| Crystal | Space group | System | Functional | Remark | Bulk modulus B$_0$ [GPa] |
|---|---|---|---|---|---|
| Ca3Ta2O3Se4 | P63 | on the lattice of Ca3Ta2O3S4 | SevenNet-l3i5 (machine-learned potential) | - | 74 |
| CrAu3 | Pm-3m | - | DFT (PBEsol) | - | 158 |
| Nb6WPd | I4/mmm | - | SevenNet-0 (machine-learned potential) | - | 200 |
| LaCoZn$_6$ | P4/mmm | - | DFT (r2SCAN) | not the ground state | 77 |
| CuAg4Zn4 | I4/mmm | - | MACE-MPA-0 (machine-learned potential) | - | 86 |
| SrMg$_2$Ag$_2$ | I4/mmm | on the lattice of SrMg2Zn2 | DFT (r2SCAN) | - | 51 |
| Sc$_4$CoCu$_2$Ga | R$\bar{3}$m | - | PET-OMat-S (machine-learned potential) | - | 91 |
| NbRh$_3$ | P6$_3$/mmc | - | PET-OMAD-S (machine-learned potential) | - | 275 |
| Pt5Sn2 | P4/mmm | - | hybrid DFT (HSE06) | - | 195 |
| Pd$_2$CdAuZn | Cmcm | - | PET-OMat-S (machine-learned potential) | - | 115 |
| LaHgPb | P63mc | - | DFT (r2SCAN) | - | 51 |
| SnSi$_5$C$_6$ | P$\bar{4}$m2 | - | DFT (r2SCAN) | - | 209 |
| TaW5Re | Fmm2 | - | DFT (PBEsol) | - | 313 |
| Fe$_2$OsB$_3$ | R32 | - | PET-OMat-S (machine-learned potential) | - | 297 |
| NaBiSTe | R3m | - | DFT (PBEsol) | - | 35 |
| Ga$_3$AlBAs$_5$ | R3m | on the lattice of Ga3AlBP5 | PET-OMat-S (machine-learned potential) | - | 119 |
| TaAg$_6$Sb | P4/mmm | - | DFT (r2SCAN) | - | 107 |
| Sr$_2$Ni$_2$As$_2$N | C2/m | - | SevenNet-l3i5 (machine-learned potential) | - | 61 |
| ScAgHfSe4 | Imma | - | PET-OMat-S (machine-learned potential) | - | 60 |
| ScGa$_3$Al$_2$N$_6$ | C222 | - | DFT (r2SCAN) | - | 190 |
| AuAgPdSn | Ama2 | - | PET-OMAD-S (machine-learned potential) | - | 124 |
| Ba$_2$Pd$_6$SiAs | R$\bar{3}$m | - | DFT (r2SCAN) | - | 94 |
| Ca$_4$Ag$_4$Bi$_3$Sb | I4mm | - | DFT (r2SCAN) | - | 48 |
| LaPdCuZn | R3m | - | PET-OMat-S (machine-learned potential) | - | 70 |
| MoRuIrO6 | P-3m1 | P-3m1 order with 33% unlike pairs | MACE-MPA-0 (machine-learned potential) | not the ground state | 306 |
| Mg2HgZnS4 | R3m | - | MACE-MPA-0 (machine-learned potential) | - | 56 |
| Co$_5$Pd$_2$ | C2/m | - | EAM (force field) | - | 178 |
| Ba$_3$SnO$_5$ | P$\bar{4}$3m | on the lattice of Ba3GeO5 | DFT (r2SCAN) | - | 97 |
| UFeAl | P$\bar{6}$2m | - | PET-OMat-S (machine-learned potential) | - | 130 |
| V2PdNi3 | P4/mmm | - | hybrid DFT (HSE06) | - | 214 |
| MgBeGe$_2$P$_4$ | I$\bar{4}$ | - | DFT (PBEsol) | - | 78 |
| UCo$_5$Si$_3$ | P4/mmm | - | PET-OMat-S (machine-learned potential) | - | 162 |